Calculated properties

## orthorhombic TiPt(001) slab (space group Pnma), 10.9 Å film
TM results
work function φ: 4.06 eV

## PbFCl-type NdSF(100) slab, 5.8 Å film
HSE06 results
magnetization M: 1.00 μ_B/atom

## Zr3S3Se2Te (space group Cm), sheet, 2 layers
r2SCAN+D3(BJ) results
cleavage energy Ecl: 0.33 J m⁻²

## Cu2TeCl6, nanosheet
PBEsol results
E_vac − E_CBM: 4.43 eV